DFT results

orthorhombic SnCu2S2Te in No. 44; WC; average volume per atom 22.5 A^3/atom